Computed values

Compound, Symmetry, Case, Theory, Remark, Mean electron mass [electron masses]
Sc₂CF₂, "R-3m, No. 166", [11-20]–[0001] shear strain: +2.25%, r²SCAN+D3(BJ), doubtful, 0.68
MnTiF₆ (manganese fluorotitanate), "R-3, No. 148", -, DFT-PBEsol, doubtful, 3.13